Ru-Ti compound RuTi (space group Pm3̄m), Fe_Ti / PBEsol on r2SCAN geometries (remark: not checked against measurements) / Fe impurity formation energy, referenced to bulk Fe and bulk Ti 1.95 eV
Mo-Al compound Mo₃Al (space group Pm3̄n), Sc_Mo, element-rich limits at μi = μi(pure element) or where a vacancy formation energy reaches zero, other compounds neglected / optB86b-vdW on r2SCAN geometries (remark: not checked against measurements) / solution energy of Sc under Mo-rich conditions, relative to bulk Sc 0.41 eV / solution energy of Sc under Al-rich conditions, relative to bulk Sc 0.11 eV
an extra Na atom in amorphous Ti42Si8N50, relaxed from the largest voids, mean over sites / PBEsol on r2SCAN geometries (remark: not checked against measurements; a learned potential made the glass) / solution energy referenced to bulk Na -0.35 eV
palladium silicide (space group P6̄2m), Re_Si, most favorable crystallographically distinct site, rich conditions limited only by the pure elements or spontaneous vacancies, no other intermetallics or compounds included / DFT-r2SCAN (remark: not checked against measurements) / solution energy of Re under Pd-rich conditions, relative to bulk Re 2.23 eV / solution energy of Re under Si-rich conditions, relative to bulk Re 4.30 eV